- Cd<sub>6</sub>Se<sub>5</sub>Te (P3m1), In<sub>Cd</sub> (site 3 of 6), sublattice concentration 1/18: DFT (LDA) (remark: doubtful: the moment doesn't fit the electron count, so bands are partly filled on this k-mesh) net spin moment of the cell 0.532 μB, largest spin moment on one atom 0.169 μB
- HfSSe (P3m1), Cl<sub>Se</sub> (site 1 of 4), Cl doping level: 8.33%: optB88-vdW (remark: doubtful: the moment doesn't fit the electron count, so bands are partly filled on this k-mesh) net spin moment of the cell 0.521 μB, largest spin moment on one atom 0.112 μB
- griceite (LiF), Se<sub>F</sub>, sublattice concentration 1/16: DFT (PBEsol) net spin moment of the cell 0.999 μB, largest spin moment on one atom 0.486 μB
- VHfO<sub>4</sub> (Pmn2<sub>1</sub>), neutral vanadium-on-hafnium antisite defect, calculated in a cell of 24 atoms: DFT (PBE) net spin moment of the cell 4.998 μB, largest spin moment on one atom 1.374 μB
- LuSF (R-3m), Zr<sub>Lu</sub> (next to 6 S), Zr doping level: 12.5%: AM05 (remark: doubtful) net spin moment of the cell 0.096 μB, largest spin moment on one atom 0.046 μB
- kieserite-type H<sub>2</sub>FeSO<sub>5</sub>, neutral H<sub>i</sub>, calculated in a cell of 36 atoms: AM05 (remark: not the ground state) net spin moment of the cell 15 μB, largest spin moment on one atom 3.425 μB
- Mg<sub>6</sub>S<sub>5</sub>Se (P3m1), Sb<sub>Se</sub>, sublattice concentration 1/4: DFT (PBEsol) (remark: doubtful: the moment doesn't fit the electron count, so bands are partly filled on this k-mesh) net spin moment of the cell 0.778 μB, largest spin moment on one atom 0.217 μB
- chalcopyrite MgSiN<sub>2</sub> (I-42d), Sb<sub>Mg</sub>, sublattice concentration 1/10: PBEsol+D3(BJ) (remark: doubtful: the moment doesn't fit the electron count, so bands are partly filled on this k-mesh) net spin moment of the cell 0.630 μB, largest spin moment on one atom 0.083 μB
- WO<sub>3</sub> (P-42<sub>1</sub>m), N<sub>O</sub> (next to 1 W), N doping level: 4.17%: DFT (PBE) net spin moment of the cell 1 μB, largest spin moment on one atom 0.417 μB
- ordered Ba<sub>0.5</sub>Sr<sub>0.5</sub>TiO<sub>3</sub> (Imm2), neutral V<sub>O</sub> (site 3 of 3), calculated in a cell of 30 atoms: DFT (PBE) (remark: doubtful: the moment doesn't fit the electron count, so bands are partly filled on this k-mesh) net spin moment of the cell 1.522 μB, largest spin moment on one atom 0.269 μB
- B1 PbSe, Ga<sub>Pb</sub>, sublattice concentration 1/16: r2SCAN+rVV10 (remark: doubtful) net spin moment of the cell 0.407 μB, largest spin moment on one atom 0.099 μB
- wolframite-type ScTaO4 (P2/c), Zr substituting for Sc, 1 in 4: DFT (r2SCAN) net spin moment of the cell 1 μB, largest spin moment on one atom 0.099 μB
- Cr<sub>2</sub>MnO<sub>4</sub> (I4<sub>1</sub>md), neutral V<sub>Cr</sub>, calculated in a cell of 28 atoms: DFT (PBEsol) (remark: doubtful: the moment doesn't fit the electron count, so bands are partly filled on this k-mesh) net spin moment of the cell 1.492 μB, largest spin moment on one atom 4.127 μB
- ScFeO<sub>3</sub> (R32), neutral V<sub>Sc</sub>, calculated in a cell of 40 atoms: DFT (r2SCAN) net spin moment of the cell 3 μB, largest spin moment on one atom 3.799 μB
- Si (R-3m), neutral V<sub>Si</sub>, biaxially strained by +1% in the (111) plane, cell of 32 atoms: DFT (PBEsol) (remark: doubtful: the moment doesn't fit the electron count, so bands are partly filled on this k-mesh) net spin moment of the cell 0.663 μB, largest spin moment on one atom 0.053 μB
- ordered Sc<sub>0.25</sub>Al<sub>0.75</sub>N (Cm), Hf<sub>Sc</sub> (site 2 of 2), sublattice concentration 1/4: WC net spin moment of the cell 0.938 μB, largest spin moment on one atom 0.262 μB
- Ge3Si3N8 (P-6), neutral Si vacancy, 42-atom cell: DFT (PBEsol) net spin moment of the cell 4 μB, largest spin moment on one atom 0.649 μB
- C, P substituting for C in a sheet, 1 in 32: DFT (r2SCAN) net spin moment of the cell 1 μB, largest spin moment on one atom 0.122 μB
- SeS (P2), Sb substituting for S (next to 1 S and 1 Se), 8.33% Sb: PBE+D3(BJ) (remark: doubtful) net spin moment of the cell 0.315 μB, largest spin moment on one atom 0.072 μB
- PbSbO<sub>2</sub>Br (I4mm), neutral V<sub>Sb</sub>, calculated in a cell of 25 atoms: DFT (LDA) (remark: doubtful) net spin moment of the cell 0.001 μB, largest spin moment on one atom 0.000 μB
- ordered Cd<sub>0.5</sub>Hg<sub>0.5</sub>CaS<sub>2</sub> (P3m1), P<sub>S</sub> (next to 1 Ca and 3 Cd), P doping level: 6.25%: DFT (r2SCAN) net spin moment of the cell 1 μB, largest spin moment on one atom 0.461 μB
- trigonal Se (P3<sub>2</sub>21), Sb<sub>Se</sub>, 3.7% Sb-doped, under +1.6% (0001) epitaxial strain: HSEsol net spin moment of the cell 1 μB, largest spin moment on one atom 0.035 μB
- ordered Hf<sub>0.75</sub>Zr<sub>0.25</sub>O<sub>2</sub> (I-42m), neutral V<sub>Hf</sub> (site 2 of 2), calculated in a cell of 24 atoms: LAK net spin moment of the cell 4 μB, largest spin moment on one atom 0.665 μB
- ordered GeS<sub>0.25</sub>Te<sub>0.25</sub>Se<sub>0.5</sub> (Pm), Al<sub>Ge</sub> (site 2 of 4), sublattice concentration 1/16: DFT (LDA) (remark: doubtful) net spin moment of the cell 0.108 μB, largest spin moment on one atom 0.009 μB
- ferrite (Fe), Ag<sub>Fe</sub>, sublattice concentration 1/32: DFT (LDA) (remark: doubtful) net spin moment of the cell 67.72 μB
- SiO<sub>2</sub> (I-4m2), Ag<sub>Si</sub> (site 1 of 2), Ag doping level: 20%: DFT (LDA) net spin moment of the cell 1 μB, largest spin moment on one atom 0.304 μB
- ordered W<sub>0.25</sub>Mo<sub>0.75</sub>S<sub>2</sub> (Pmm2), neutral Mo<sub>i</sub>, calculated in a cell of 24 atoms: r2SCAN+rVV10 (remark: doubtful: the moment doesn't fit the electron count, so bands are partly filled on this k-mesh) net spin moment of the cell 0.708 μB, largest spin moment on one atom 0.327 μB
- ordered MgSn<sub>0.5</sub>Si<sub>0.5</sub>O<sub>3</sub> (R3), Sb<sub>Si</sub>, sublattice concentration 1/4: DFT (PBE) net spin moment of the cell 0.926 μB, largest spin moment on one atom 0.129 μB
- Ti<sub>2</sub>SrPbO<sub>6</sub> (P4mm), Sc<sub>Sr</sub>, sublattice concentration 1/4: DFT (PBE) (remark: doubtful: the moment doesn't fit the electron count, so bands are partly filled on this k-mesh) net spin moment of the cell 0.555 μB, largest spin moment on one atom 0.086 μB
- B1 MgS, Sb<sub>S</sub>, sublattice concentration 1/27: DFT (r2SCAN) net spin moment of the cell 1 μB, largest spin moment on one atom 0.261 μB
- In2GaAlO6 (P-6m2), Mg substituting for In, 16.7% Mg: PBE+D3(BJ) (remark: doubtful) net spin moment of the cell 0.009 μB, largest spin moment on one atom 0.003 μB
- Pb<sub>2</sub>CrO<sub>5</sub> (C2/m), neutral Pb<sub>i</sub>, calculated in a cell of 32 atoms: DFT (PBE) net spin moment of the cell 2 μB, largest spin moment on one atom 0.388 μB